Calculated properties

| crystal | symmetry | system | functional | remark | result |
|---|---|---|---|---|---|
| ZnTe (zinc telluride) | - | complex formed by N substituting for Te and Al substituting for Zn, charge 0, C3v symmetry, local vibrational mode: the highest of 4 found about its light atoms, shared by the defect's Al and N | PBEsol at r2SCAN's lattice | further local modes may be missing | harmonic mode frequency ω (64-site supercell, Brillouin zone sampled at one point) 622 cm⁻¹ |
| TiN(111), with a full layer of NH in the places of the next N | - | reaction N-H* + TiF4 → N-TiF3* + HF (first ligand exchange), lateral cell area of 0.93 nm² | RPBE//r2SCAN+rVV10 | not checked against measurements | reaction energy from separated reactants to separated products 0.34 eV; reaction energy excluding product desorption (separated reactants to adsorbed products) 0.42 eV; ΔE_des of the gaseous product -0.08 eV |
| wurtzite ZnO | P63mc | Tc on Zn's site, in its lowest form at each charge | DFT-r2SCAN | not checked against measurements | lowest principal elastic dipole moment at charge +3 and EF = Ev (positive sign: defect expands the lattice) 12.0 eV; middle eigenvalue of the elastic dipole tensor, charge state +3, EF at the valence band maximum (positive for lattice expansion) 18.7 eV; largest principal elastic dipole component, q = +3, Fermi level referenced to and set at the VBM (positive sign for lattice dilation) 18.7 eV |
| amorphous TiSi₂O₆ network | - | reaction Ti-O + NH3 → Ti-NH2 + H-O of one molecule with one Ti-O bond, TS for attack on Ti with 4 O ligands, at one bond of length 1.82 Å selected for a low transition state, leaving O attached to 2 Ti at 131° relative to the bond | r2SCAN+rVV10 | a learned potential made the glass; other bonds change too; a higher saddle may lie on the way | Bader charge on the attacked Ti atom 2.26 e; QTAIM charge of the leaving O atom -1.08 e; QTAIM charge of the molecule's N atom -1.33 e; Bader effective charge of the H atom that undergoes transfer 0.59 e |
| Si on Hf's site near the interface of monoclinic HfO2(001) on amorphous SiO2 | - | 0.4 Å into the monoclinic HfO2 from interface 2, at a site bonded to 7 O, Fermi level at the VBM of monoclinic HfO2, against Si and hcp Hf | DFT-HSE06 | one site in one model; includes a wider rearrangement of the stack; not converged with the cell's size; a hybrid's energy for a metal is a doubtful reference; not checked against measurements | formation energy for a defect charge of -2 13.39 eV |
| bare Mo(110) | - | band of the antisymmetric C-H stretch of CH3 bonded to C (mixed with the C-H stretch of CH bonded to two C and two Mo; one mode per cell) at the reacting site after the step Pt(MeCp)Me3 → Pt(MeCp)Me2* + Me*, 1.1 nm² cell | rev-vdW-DF2 | such values missed their lab check in r2SCAN+rVV10; other bonds also changed, which the equation doesn't show; the product may have lower forms | ω_harm 2999 cm⁻¹ |
| thermal ALD of MoSi₂ on Mo/Si-terminated tetragonal MoSi₂(110) from MoF₅, then SiH₃Cl | - | doses: 10 Pa for 2 s then 100 Pa for 10 s, with 5 s purges | a mean-field microkinetic model on r2SCAN+rVV10//rev-vdW-DF2 (worse than guessing on published processes) | this model missed its lab check; growth from the precursor alone may be false; some by-products' volatility is assumed; self-limited growth; the amount may depend on the film's assumed reach | net GPC (Mo, 400 °C) 4.3 atoms/nm²; net GPC (Si, 400 °C) 8.6 atoms/nm² |
| bare β-Ga2O3(010) | - | ordered monolayer of the thiol C8H18S (R-SH → RS* + H*, R = octyl, H* on a surface anion), 2.91 molecules per nm², 2 per cell | BEEF-vdW on rev-vdW-DF2 geometries | this kind of calculation missed its lab check; such changes were mostly too negative | ΔWF upon coating (vacuum-level offset, band bending not included) -1.05 eV |
| a-InZnO (In:Zn = 5:1) | - | In atom (bonded to 5 O at 2.08 to 2.22 Å) (the higher in coupling of 2 such), pristine, quenched model 5 | r2SCAN with semicore states | such values missed their lab check, which had only other elements; a learned potential made the glass | indium-115 quadrupolar coupling C_Q 312 MHz |
| monoclinic zirconia | - | complex formed by Sc substituting for Zr and Cl substituting for O, charge +1, spin 1/2, on the O site with 3 Zr at a mean 2.09 Å, about C1 symmetry, nucleus: Zr with 7 O at 2.04 to 2.27 Å, 2.18 Å from the atom with the most spin | PBEsol on HSE06 geometries | this charge is never the stable one; the isotropic part is numerically unsure by about 3 MHz; the isotropic part lacks core polarization | isotropic component of the ⁹¹Zr hyperfine tensor 5.60 MHz |
| ZnTe (F-43m) with 6.25% of the Te atoms replaced by Br (1.1×10²¹ cm⁻³) | - | ordered neutral dopants, lattice constants fixed at pristine r2SCAN+rVV10 values | DFT-r2SCAN | not checked against measurements | spin–orbit coupling (SOC) contribution to the Fermi level position above the conduction band bottom for rigid-band filling of the pure host to the same electron density -0.004 eV |
| a-InZnO (In:Zn = 1:1) | - | O atom (bonded to 2 In and 2 Zn; 3.45 Å from the defect) at an O vacancy holding one H (charge +1; as H on metal; the missing O was bonded to 1 In and 3 Zn; nearest metals In at 1.8 Å, Zn at 2.1 Å, Zn at 2.3 Å, Zn at 3.1 Å and Zn at 3.3 Å) | DFT-r2SCAN | such values missed their lab check; a learned potential made the glass; includes a lasting rearrangement of the glass | NQCC C_Q for ¹⁷O 2.68 MHz; electric-field-gradient (EFG) asymmetry η 0.28 |
| p(2×2) asymmetric-dimer reconstruction of clean Ge(100) | - | C atom (bonded to H, C and N; C-C 1.36 Å, C-N 1.38 Å) of intact adsorbed pyrrole, surface coverage 0.78 nm⁻² | PBEsol ΔSCF on r2SCAN+rVV10 geometries | not checked against measurements; less sure, as electrons probably drifted into a level that the hole pulls down | core-level C 1s binding-energy shift (relative to C bonded to H, N and C in gaseous pyrrole) -0.49 eV |
| a free-standing (0001) film of 7 cation layers cut from wurtzite (P63mc) AlN | - | 2×2 cell, with 3 × (OH⁻ added on the positive face and H⁺ added on the negative face), doped with 1 Lu for Al per 33 Å² cell, dopants in the outermost cation layer at the polarization's positive face | PBEsol on r2SCAN+rVV10 geometries | not checked against measurements; includes a lasting rearrangement of the host | solution energy (taking up rock-salt LuN and giving off wurtzite AlN) -0.723 eV per Lu |
| a free-standing (011) film of 8 cation layers cut from polar orthorhombic (Pca21) HfO2 | - | polar axis c, with 1 × (Cl⁻ added on the positive face and H⁺ added on the negative face) per 37 Å² cell | r2SCAN on r2SCAN+rVV10 geometries | not checked against measurements; the bare film is only metastable | reaction energy ΔE per +/− charge pair deposited on the surfaces of the adsorbate-free slab, with HCl as reactant (negative if downhill) -3.365 eV |
| bare Co(0001) | - | reaction SiH2* → SiH* + H* (further dissociation; following SiH4 → SiH3* + H* and then SiH3* → SiH2* + H*; the grafted Si is bonded to three Co of the surface), 0.84 nm² cell | r2SCAN+rVV10 | not checked against measurements | reaction energy (negative = exothermic) -0.20 eV |
| TiC | Fm-3m | Cd migration by the vacancy mechanism, on Ti's site, paired with a vacancy of Ti | PBEsol on r2SCAN geometries | not checked against measurements; a lower path may be missing; activation energies built on it missed their lab check | 3D migration barrier 4.96 eV; E_saddle,max (solute hops) − E_min (solute–vacancy pair) 4.96 eV |
| OOH* dissociation to O₂* + H* at the (111) surface of platinum | - | - | rev-vdW-DF2 | this method missed its lab check | activation barrier relative to the adsorbed reactant 0.51 eV |
| the reactant complex of the gas-phase ligand exchange AlF3 + Si(CH3)3(N(CH3)2) → Al(N(CH3)2)F2 + SiF(CH3)3 | - | singlet | ωB97X-D3(BJ) | - | distance between the Si and F atoms that become bonded in the reaction 3.27 angstrom; Si-F Mayer bond order (bond formed by the reaction) 0.02 |
| Pt interstitial impurity inside a free-standing trigonal-prismatic (2H) MoTe₂ monolayer | - | - | r2SCAN+rVV10 | - | preferred charge state when the Fermi level lies at the middle of the band gap 0.00 e |
| breakdown of CH₃NCH₂ already adsorbed on Co/Si-terminated CoSi₂(110) into CH₃N* and CH₂* | - | - | harmonic transition-state theory on optB88-vdW//rev-vdW-DF2 | the same calculation in rev-vdW-DF2 missed its lab check on barriers | log10 k_fwd (s⁻¹) at 200 °C 3.6; log10 k_fwd (s⁻¹) at 300 °C 5.3; log10 k_fwd (s⁻¹) at 400 °C 6.5; common logarithm of the rate constant of the back reaction in s⁻¹ per site, at 300 °C and unit coverages -2.2; log10 of the reaction probability per gas-surface collision at 300 °C 0.0 |
| BCl₃ adsorbed on AlN(0001), F-terminated at θ = 3/4 with respect to top Al | - | intact molecule, surface coverage 1.00 nm^-2 | r2SCAN+rVV10 | not checked against measurements; the slab has an unscreened polarization field; a bond of the surface opens | adsorption energy E_ads (negative = exothermic) -2.12 eV |
| the reaction Ni(CH2CHCH2)2* → Ni(CH2CHCH2)* + CH2CHCH2* on Ni-terminated δ-Ni2Si(100) (axes b < a < c) | - | - | r2SCAN+rVV10//rev-vdW-DF2 | this method puts whole depositions too far uphill | reaction energy E_rxn, non-interacting separate adsorbates -0.39 eV |
| diamond (carbon) | - | Ge-vacancy complex, charge +1, spin 1/2, about C2h symmetry, nucleus: C with 3 C at 1.51 to 1.52 Å and 1 Ge at 2.04 Å, 2.76 Å from the atom with the most spin, mean of 4 alike | r2SCAN on HSE06 geometries | - | atomic spin population (Voronoi partitioning) 0.070 electrons |
| Si (silicon) | - | complex formed by substitutional Pt and substitutional As, energetically preferred configuration in each charge state | DFT-HSE06 | the spin is unsure; a charge isn't stable at this strain | ε(0/-1) − E_VBM at -2% (001) biaxial strain, lowest-energy orientation 0.892 eV |
| a regular Si-O bond near the interface of HfO2/nitrided SiO2 on Si(001) | - | 1.4 Å into the amorphous SiO2 from interface 2, the first interface of SiO2 with HfO2, total charge 0, reaction: Si-O + H2O → Si-OH + H-O | r2SCAN+rVV10 | one path at one site in one model; the reactants have a lower arrangement; not checked against measurements | forward reaction barrier 1.04 eV; reaction energy 0.63 eV |
| amorphous In2O3 | - | In atom (neighbours O at 2.05, 2.06, 2.07 and 2.11 Å; nearest metal In at 3.32 Å; 2.23 Å from the defect) at an O vacancy (charge +2; the missing O was bonded to 3 In; nearest metals In at 2.1 Å, In at 2.2 Å, In at 2.5 Å, In at 3.4 Å and In at 3.8 Å) | HSE06 on r2SCAN geometries | such values missed their lab check, which had only other elements; a learned potential made the glass | indium-115 quadrupolar coupling C_Q 337 MHz; electric-field-gradient (EFG) asymmetry η 0.39 |
| the reaction Ru(cymene)(chd)* + O* → Ru(chd)* + cyclo[C(CH(CH3)2)CHCHC(CH3)(O)CHCH]* on Ru(10-15) precovered with 5.9 O per nm² | - | 1.69 nm² cell, chd: 1,3-cyclohexadiene, cymene: p-cymene | r2SCAN+rVV10//rev-vdW-DF2 | the same calculation in rev-vdW-DF2 missed its lab check on clean surfaces' barriers; the layer rearranges into a higher form than its reference, and a lower one may exist; the search may have missed a lower arrangement of the layer; an earlier saddle may be higher; the clean surface's cell may differ in width | transition-state destabilization relative to the clean surface, both energies referenced to the gas (positive = less stable) 2.64 eV |
| sinoite (disilicon dinitride oxide) | - | Co substituting for Si, charge 0, spin 5/2, about C1 symmetry, nucleus: Si with 1 O at 1.62 Å and 3 N at 1.71 to 1.73 Å, 2.98 Å from the atom with the most spin | PBEsol on HSE06 geometries | - | atomic spin population (Voronoi partitioning) 0.023 electrons |
| β-Si3N4(0001) with 6.0 NH2 and 6.0 NH per nm² | - | reaction N-H* + N-Si(NH2)3* → (N)2Si(NH2)2* + NH3 (condensation; following N-H* + SiCl4 → N-SiCl3* + HCl and then N-SiCl3* + NH3 → N-SiCl2(NH2)* + HCl and then N-SiCl2(NH2)* + NH3 → N-SiCl(NH2)2* + HCl and then N-SiCl(NH2)2* + NH3 → N-Si(NH2)3* + HCl; the grafted Si is bonded to one NH of the surface), 1.50 nm² cell | HSE06-D3(BJ)//r2SCAN+rVV10 with a CCSD(T) cluster correction | not checked against measurements; includes a rearrangement after desorption; the by-product is still bonded | energy required to desorb the gaseous product -1.23 eV |
| protolytic elimination of CH₄ from SnH₂(CH₃)₂ + H₂ to form SnH₃(CH₃) in the gas phase | - | - | CCSD(T)//ωB97X-D3(BJ) | - | H(products) − H(reactants) at 298 K -29.2 kJ/mol |
| InP (indium phosphide) | - | complex formed by a missing P atom and Si substituting for In, charge +1, Cs symmetry, local vibrational mode: the 4th highest of 5, in a phonon gap | DFT-r2SCAN | its lab check passed, but had no case like this | harmonic vibrational wavenumber 191 cm⁻¹; harmonic frequency with the defect's ²⁸Si replaced by ³⁰Si 190 cm⁻¹ |